Simulation summary

r²SCAN run on RaF4 (R-3m) finished: main component V_zz of the EFG tensor at Ra = 1.77 ×10²¹ V/m², Ra quadrupolar asymmetry parameter η_Q = 0.00
r²SCAN run on AcPdRuO6 (P-31c, no. 163) finished: main component V_zz of the EFG tensor at O = -8.36 ×10²¹ V/m², O quadrupolar asymmetry parameter η_Q = 0.93, absolute value of eQV_zz/h at the oxygen nucleus = 5.17 MHz, highest pure quadrupole resonance frequency of oxygen = 1.38 MHz
r²SCAN run on KMg2ReN4 (Pmn2_1, no. 31) finished: main component V_zz of the EFG tensor at K = 2.40 ×10²¹ V/m², K quadrupolar asymmetry parameter η_Q = 0.21, absolute value of eQV_zz/h at the potassium nucleus = 3.50 MHz, highest pure quadrupole resonance frequency of potassium = 1.76 MHz, main component V_zz of the EFG tensor at Mg = 1.35 ×10²¹ V/m², Mg quadrupolar asymmetry parameter η_Q = 0.11
r²SCAN run on K2CmF7 (C2/c, no. 15) finished: main component V_zz of the EFG tensor at K = -0.89 ×10²¹ V/m², K quadrupolar asymmetry parameter η_Q = 0.96, absolute value of eQV_zz/h at the potassium nucleus = 1.30 MHz, highest pure quadrupole resonance frequency of potassium = 0.741 MHz
r²SCAN run on Zr7Co2Au2 (Imm2) finished: main component V_zz of the EFG tensor at Co = 6.05 ×10²¹ V/m², Co quadrupolar asymmetry parameter η_Q = 0.21, absolute value of eQV_zz/h at the cobalt nucleus = 61.5 MHz, highest pure quadrupole resonance frequency of cobalt = 13.1 MHz
r2SCAN+U+rVV10 run on K2AgFeCl6 (P2_1/c, no. 14) finished: main component V_zz of the EFG tensor at Fe = -0.50 ×10²¹ V/m², Fe quadrupolar asymmetry parameter η_Q = 0.57
r²SCAN run on Ni3Pd3Ge2Si (P-62m, no. 189) finished: main component V_zz of the EFG tensor at Ni = -0.76 ×10²¹ V/m², Ni quadrupolar asymmetry parameter η_Q = 0.05, absolute value of eQV_zz/h at the nickel nucleus = 2.99 MHz, highest pure quadrupole resonance frequency of nickel = 1.50 MHz, main component V_zz of the EFG tensor at Pd = 2.54 ×10²¹ V/m², Pd quadrupolar asymmetry parameter η_Q = 0.99
r²SCAN run on LaRhGa2 (P21/m) finished: main component V_zz of the EFG tensor at Ga = 6.14 ×10²¹ V/m², Ga quadrupolar asymmetry parameter η_Q = 0.10, absolute value of eQV_zz/h at the gallium nucleus = 25.4 MHz, highest pure quadrupole resonance frequency of gallium = 12.7 MHz
r2SCAN+rVV10 run on HgZrI4 (C2/c, no. 15) finished: main component V_zz of the EFG tensor at Zr = -2.24 ×10²¹ V/m², Zr quadrupolar asymmetry parameter η_Q = 0.49, absolute value of eQV_zz/h at the zirconium nucleus = 9.51 MHz, highest pure quadrupole resonance frequency of zirconium = 2.74 MHz
r2SCAN+U run on LiCuNpO4 (Imma, no. 74) finished: main component V_zz of the EFG tensor at Li = 0.09 ×10²¹ V/m², Li quadrupolar asymmetry parameter η_Q = 0.84, absolute value of eQV_zz/h at the lithium nucleus = 0.087 MHz, highest pure quadrupole resonance frequency of lithium = 0.049 MHz, main component V_zz of the EFG tensor at Cu = -8.41 ×10²¹ V/m², Cu quadrupolar asymmetry parameter η_Q = 0.06
r²SCAN run on La2SnSi2 (P4/mbm) finished: main component V_zz of the EFG tensor at La = 10.6 ×10²¹ V/m², La quadrupolar asymmetry parameter η_Q = 0.34, absolute value of eQV_zz/h at the lanthanum nucleus = 52.9 MHz, highest pure quadrupole resonance frequency of lanthanum = 11.2 MHz, main component V_zz of the EFG tensor at Sn = -23.1 ×10²¹ V/m², Sn quadrupolar asymmetry parameter η_Q = 0.00
r²SCAN run on ZnGa4Al4 (I4/mmm, no. 139) finished: main component V_zz of the EFG tensor at Zn = 0.80 ×10²¹ V/m², Zn quadrupolar asymmetry parameter η_Q = 0.00, absolute value of eQV_zz/h at the zinc nucleus = 2.36 MHz, highest pure quadrupole resonance frequency of zinc = 0.707 MHz, main component V_zz of the EFG tensor at Ga = 1.83 ×10²¹ V/m², Ga quadrupolar asymmetry parameter η_Q = 0.34
r²SCAN run on Ca3Si9B36C (R3m, no. 160) finished: main component V_zz of the EFG tensor at Ca = 2.04 ×10²¹ V/m², Ca quadrupolar asymmetry parameter η_Q = 0.56, absolute value of eQV_zz/h at the calcium nucleus = 2.01 MHz, highest pure quadrupole resonance frequency of calcium = 0.417 MHz, main component V_zz of the EFG tensor at C = -0.88 ×10²¹ V/m², C quadrupolar asymmetry parameter η_Q = 0.00
r²SCAN run on Sc(TeO3)Cl (Pnma, no. 62) finished: main component V_zz of the EFG tensor at Cl = 4.55 ×10²¹ V/m², Cl quadrupolar asymmetry parameter η_Q = 0.29, absolute value of eQV_zz/h at the chlorine nucleus = 8.99 MHz, highest pure quadrupole resonance frequency of chlorine = 4.55 MHz
r2SCAN+rVV10 run on Ba8As3PBr4 (R-3m) finished: main component V_zz of the EFG tensor at As = 3.24 ×10²¹ V/m², As quadrupolar asymmetry parameter η_Q = 0.10, absolute value of eQV_zz/h at the arsenic nucleus = 24.3 MHz, highest pure quadrupole resonance frequency of arsenic = 12.2 MHz, main component V_zz of the EFG tensor at P = 1.31 ×10²¹ V/m², P quadrupolar asymmetry parameter η_Q = 0.00
r2SCAN+rVV10 run on Cm(NO3)(OH)2 (P2_1, no. 4) finished: main component V_zz of the EFG tensor at N = -0.79 ×10²¹ V/m², N quadrupolar asymmetry parameter η_Q = 0.87, absolute value of eQV_zz/h at the nitrogen nucleus = 0.391 MHz, highest pure quadrupole resonance frequency of nitrogen = 0.379 MHz